Calculated properties

gaseous V(OMe)4, name: tetramethoxovanadium / ωB97M-V//ωB97X-D3(BJ) / V(3d) character of the attached electron's orbital at the anion's equilibrium geometry: 71 % / O(2p) character of the attached electron's orbital at the anion's equilibrium geometry: 23 % / r_rms (added-electron orbital, anion at its optimized geometry): 1.3 Å
gaseous VCl3(NMe2), name: trichloro(dimethylamido)vanadium / ωB97M-V//ωB97X-D3(BJ) / V(3d) character of the attached electron's orbital at the anion's equilibrium geometry: 58 % / N(2p) character of the attached electron's orbital at the anion's equilibrium geometry: 20 % / Cl(3p) character of the attached electron's orbital at the anion's equilibrium geometry: 15 % / H(1s) character of the attached electron's orbital at the anion's equilibrium geometry: 4 % / r_rms (added-electron orbital, anion at its optimized geometry): 1.6 Å
gaseous V(SH)3, name: tris(sulfanyl)vanadium / ωB97M-V//ωB97X-D3(BJ) / V(3d) character of the attached electron's orbital at the anion's equilibrium geometry: 87 % / V(4s) character of the attached electron's orbital at the anion's equilibrium geometry: 11 % / r_rms (added-electron orbital, anion at its optimized geometry): 1.1 Å